Calculated properties

- monoclinic Co4Ni3Ag in P2/m, no. 10, neutral Ag_Co (next to 4 Ag, 6 Co and 2 Ni), 32-atom supercell: r2SCAN+rVV10 density of states within about 0.4 eV of the Fermi level 0.853 states/eV per atom, spin polarisation near the Fermi level -68.58 %, net spin moment of the cell 36.43 μB, largest spin moment on one atom 2.032 μB